amorphous SiO2 with 4.1 OH per nm², reaction O-H* + Ru(EtCp)(NC4H4) → O-Ru(EtCp)* + pyrrole (Ru(EtCp)(NC4H4) = (ethylcyclopentadienyl)(pyrrolyl)ruthenium) at a full inhibitor layer of acetic acid (bound by AcOH + OH* → C2H3O2* + H2O; 3.4 per nm²), less one molecule per cell,, 1.45 nm² cell by ωB97M-V//r²SCAN+rVV10 (remark: not checked against measurements; one patch of a glass that a learned potential made; the slab has a lower form) → transition-state energy relative to the separated reactants 0.45 eV, activation barrier from the adsorbed state 1.50 eV, increase in TS energy caused by the inhibitor, relative to the uninhibited surface, each at its best site 0.77 eV, ΔE<sub>r</sub> for forming the adsorbed products from the non-interacting reactants 0.17 eV, energy of the separated products relative to the separated reactants 0.84 eV